Simulation summary

1. amorphous InGaZnO4 with an amorphous SiO2 overlayer (model #2), Si atom (bonded to 1 F at 1.57 Å and 3 O at 1.59 to 1.61 Å; bonded to the added F; 3.7 Å into the amorphous SiO2 from the interface) at an O vacancy with added 2 F (charge 0; 5.3 Å into the amorphous SiO2 from the interface) in a stack: PBEsol ΔSCF on HSE06 geometries (remark: atoms' shifts narrowly missed their lab check; one small model of the interface; the frozen core made Si's shifts 12% too large in test molecules) core-level Si 2p binding-energy shift (relative to the mean line inside the amorphous SiO2 without the defect) 0.08 eV, initial-state part of the Si 2p shift (relative to the mean line inside the amorphous SiO2 without the defect) 0.00 eV, final-state (screening) part of the Si 2p shift (relative to the mean line inside the amorphous SiO2 without the defect) 0.08 eV
2. (001) silicon with HfO2 over an interlayer of SiO2, Si atom (bonded to 4 Si at 2.36 to 2.38 Å; 5.6 Å from the defect's centre; 1.7 Å into the Si from the Si/SiO2 interface at the channel's upper face) at interstitial H (charge 0; spin moment 1 μB; 1.4 Å into the amorphous SiO2 from the Si/SiO2 interface at the channel's upper face) in a stack: PBEsol ΔSCF on HSE06 geometries (remark: atoms' shifts narrowly missed their lab check; one small model of the interface; the mean of any spin-split line; the frozen core made Si's shifts 12% too large in test molecules) core-level Si 2p binding-energy shift (relative to the mean line inside the Si without the defect) -0.08 eV
3. HfO2 on (001)-oriented Si, Si atom (bonded to 1 B at 2.08 Å and 3 Si at 2.32 to 2.37 Å; bonded to the added B; 1.9 Å into the Si from the interface) at a Si dangling bond (backed by two Si and one O) with B in place of the Si (charge 0; 0.9 Å into the Si from the interface) in a stack: HSE06 ΔSCF (remark: atoms' shifts narrowly missed their lab check; one small model of the interface; the frozen core made Si's shifts 12% too large in test molecules) core-level Si 2p binding-energy shift (relative to the mean line inside the Si without the defect) -0.17 eV
4. atomistic model 4 of SiO2 on the basal planes of 4H-SiC, Si atom (bonded to 1 F at 1.64 Å and 4 O at 1.68 to 1.74 Å; bonded to the added F; 2.4 Å into the amorphous SiO2 from the interface at the Si face (0001) of 4H-SiC) at a regular C-C bond with added F (charge -1; 0.2 Å into the 4H-SiC from the interface at the Si face (0001) of 4H-SiC) in a stack: PBEsol ΔSCF on HSE06 geometries (remark: atoms' shifts narrowly missed their lab check; one small model of the interface; the passivant doesn't stay bonded at the defect; the frozen core made Si's shifts 12% too large in test molecules; includes this model's interface dipole) core-level Si 2p binding-energy shift (relative to the mean line inside the 4H-SiC without the defect) 1.55 eV, initial-state part of the Si 2p shift (relative to the mean line inside the 4H-SiC without the defect) 0.26 eV, final-state (screening) part of the Si 2p shift (relative to the mean line inside the 4H-SiC without the defect) 1.29 eV
5. SiO2-capped Si0.5Ge0.5(001) pseudomorphically strained to silicon, Si atom (bonded to 1 O at 1.67 Å, 1 Si at 2.38 Å and 1 Ge at 2.43 Å; 1.4 Å from the defect's centre; 0.6 Å into the Si0.5Ge0.5 from the interface) at an O vacancy (charge 0; 0.2 Å into the Si0.5Ge0.5 from the interface) in a stack: r2SCAN ΔSCF on HSE06 geometries (remark: atoms' shifts narrowly missed their lab check; one small model of the interface; the alloy is an ordered stand-in; the frozen core made Si's shifts 12% too large in test molecules) core-level Si 2p binding-energy shift (relative to the same atom without the defect) -0.72 eV
6. Si3N4/Al0.25Ga0.75N (polar faces), Si atom (bonded to 3 N at 1.64 to 1.69 Å; 2.1 Å from the defect's centre; 1.8 Å into the amorphous Si3N4 from the interface at the metal face (0001) of Al0.25Ga0.75N) at an N vacancy (charge +3; 1.2 Å into the amorphous Si3N4 from the interface at the metal face (0001) of Al0.25Ga0.75N) in a stack: HSE06 ΔSCF (remark: atoms' shifts narrowly missed their lab check; one small model of the interface; the frozen core made Si's shifts 12% too large in test molecules) core-level Si 2p binding-energy shift (relative to the same atom without the defect) 2.06 eV
7. HfO2/SiO2 on Si0.75Ge0.25(001) strained to Si, Si atom (bonded to 2 Si at 2.35 to 2.37 Å, 1 Ge at 2.39 Å and 1 Sb at 2.56 Å; bonded to the added Sb; 1.8 Å into the Si0.75Ge0.25 from the Si0.75Ge0.25/SiO2 interface at the channel's upper face) at a Si dangling bond (backed by one Ge, one O and one Si) with Sb in place of the Si (charge 0; 0.3 Å into the Si0.75Ge0.25 from the Si0.75Ge0.25/SiO2 interface at the channel's upper face) in a stack: r2SCAN ΔSCF on HSE06 geometries (remark: atoms' shifts narrowly missed their lab check; one small model of the interface; the alloy is an ordered stand-in; the frozen core made Si's shifts 12% too large in test molecules) core-level Si 2p binding-energy shift (relative to the same atom without the defect) 0.04 eV
8. hafnon (HfO4Si), vanadium dopant on a Hf site, charge +1, atom: Si with 4 O at 1.62 to 1.66 Å, 3.5 Å from the defect: r2SCAN ΔSCF (remark: such values missed their lab check; the frozen core may make Si's shifts 10 to 20% too large) core-level Si 2p binding-energy shift (relative to the perfect crystal) 0.39 eV, initial-state part of the Si 2p shift (relative to the perfect crystal) 0.51 eV, final-state (screening) part of the Si 2p shift (relative to the perfect crystal) -0.12 eV
9. zinc-blende Si0.5Ge0.5, Pd dopant on a Si site (Pd_Si), an ordered alloy, charge +2, atom: Si with 4 Ge at 2.39 to 2.42 Å, 3.9 Å from the defect: r2SCAN ΔSCF (remark: such values missed their lab check; one k-point can split like atoms by about 0.3 eV; the frozen core may make Si's shifts 10 to 20% too large; less sure, as charge may have moved towards the hole) core-level Si 2p binding-energy shift (relative to the perfect crystal) 0.40 eV, final-state (screening) part of the Si 2p shift (relative to the perfect crystal) -0.05 eV
10. Si4O5N2 on Si(001), Si atom (bonded to 1 H at 1.50 Å, 1 O at 1.64 Å and 2 Si at 2.36 to 2.39 Å; 3.1 Å from the defect's centre; 1.0 Å into the Si from the interface) at a regular Si-Si bond with added 2 H (charge 0; 1.0 Å into the Si from the interface) in a stack: HSE06 ΔSCF (remark: atoms' shifts narrowly missed their lab check; one small model of the interface; a bond of the stack has broken; the frozen core made Si's shifts 12% too large in test molecules) core-level Si 2p binding-energy shift (relative to the mean line inside the Si without the defect) 1.16 eV
11. 4H-SiC (P63mc), S on C's site next to interstitial N, 4H polytype, charge +1, on the C site with 4 Si at 1.88 to 1.90 Å, atom: Si with 3 C at 1.87 to 2.10 Å, 1 N at 1.90 Å and 1 S at 2.19 Å, 1.9 Å from the defect: r2SCAN ΔSCF (remark: such values missed their lab check; the frozen core may make Si's shifts 10 to 20% too large) core-level Si 2p binding-energy shift (relative to the same site in the perfect crystal) 0.85 eV, core-level Si 2p binding-energy shift (relative to the mean over Si's sites in the perfect crystal) 0.83 eV, initial-state part of the Si 2p shift (relative to the same site in the perfect crystal) 0.94 eV, final-state (screening) part of the Si 2p shift (relative to the same site in the perfect crystal) -0.09 eV
12. amorphous ZrO2 on amorphous SiO2, Si atom (bonded to 3 O at 1.63 to 1.68 Å and 1 Si at 2.58 Å; 1.4 Å from the defect's centre; 2.0 Å into the amorphous SiO2 from the interface) at an O vacancy (charge 0; 3.1 Å into the amorphous SiO2 from the interface) in a stack: PBEsol ΔSCF on HSE06 geometries (remark: atoms' shifts narrowly missed their lab check; one small model of the interface; the frozen core made Si's shifts 12% too large in test molecules) core-level Si 2p binding-energy shift (relative to the mean line inside the amorphous SiO2 without the defect) -0.43 eV, initial-state part of the Si 2p shift (relative to the mean line inside the amorphous SiO2 without the defect) 0.36 eV, final-state (screening) part of the Si 2p shift (relative to the mean line inside the amorphous SiO2 without the defect) -0.79 eV
13. SiO2 on Si3N4, Si atom (bonded to 1 O at 1.62 Å and 3 N at 1.73 to 1.79 Å; bonded to the added O; 3.1 Å into the amorphous Si3N4 from the interface) at interstitial O (charge 0; 2.9 Å into the amorphous Si3N4 from the interface) in a stack: PBEsol ΔSCF on HSE06 geometries (remark: atoms' shifts narrowly missed their lab check; one small model of the interface; atoms move off their sites; the frozen core made Si's shifts 12% too large in test molecules) core-level Si 2p binding-energy shift (relative to the mean line inside the amorphous Si3N4 without the defect) 0.62 eV, initial-state part of the Si 2p shift (relative to the mean line inside the amorphous Si3N4 without the defect) 0.46 eV, final-state (screening) part of the Si 2p shift (relative to the mean line inside the amorphous Si3N4 without the defect) 0.16 eV
14. SiO2 on Si(111) (model 2), Si atom (bonded to 1 O at 1.55 Å and 3 Si at 2.36 to 2.41 Å; 1.5 Å from the defect's centre; 0.7 Å into the Si from the interface) at an O dangling bond (backed by one Si) (charge -1; 0.8 Å into the amorphous SiO2 from the interface) in a stack: r2SCAN ΔSCF on HSE06 geometries (remark: atoms' shifts narrowly missed their lab check; one small model of the interface; the frozen core made Si's shifts 12% too large in test molecules) core-level Si 2p binding-energy shift (relative to the mean line inside the Si without the defect) -0.77 eV
15. orthorhombic-phase (100) Hf0.5Zr0.5O2 on top of a-SiO2, Si atom (bonded to 4 O at 1.60 to 1.63 Å; 2.9 Å from the defect's centre; 4.3 Å into the amorphous SiO2 from the interface) at an O vacancy (charge +2; 1.9 Å into the amorphous SiO2 from the interface) in a stack: PBEsol ΔSCF on HSE06 geometries (remark: atoms' shifts narrowly missed their lab check; one small model of the interface; the alloy is an ordered stand-in; includes a wider rearrangement of the stack; atoms move off their sites; the defect has rebonded away from its first site; the frozen core made Si's shifts 12% too large in test molecules) core-level Si 2p binding-energy shift (relative to the mean line inside the amorphous SiO2 without the defect) 0.38 eV, initial-state part of the Si 2p shift (relative to the mean line inside the amorphous SiO2 without the defect) 0.44 eV, final-state (screening) part of the Si 2p shift (relative to the mean line inside the amorphous SiO2 without the defect) -0.06 eV
16. hexagonal La2O3, Si-Si pair (Si_La–Si_La), charge 0, atom: Si with 4 O at 1.64 to 1.67 Å, part of the defect: PBEsol ΔSCF on r2SCAN geometries (remark: such values missed their lab check; the frozen core may make Si's shifts 10 to 20% too large) core-level Si 2p binding-energy shift (relative to Si on La's site at charge +1) -0.36 eV